Calculated properties

HSE06 at r2SCAN's lattice run on o-hafnium oxide [Pca2_1], hydrogen–oxygen defect pair (H_i–O_i), charge state -3, C1 symmetry finished: bond length H-Hf (the shortest at the defect, 96-site cell, one k-point) = 1.917 Å, mean distance from O to 3 Hf neighbours (for the defect's O, 96-site cell, one k-point) = 2.059 Å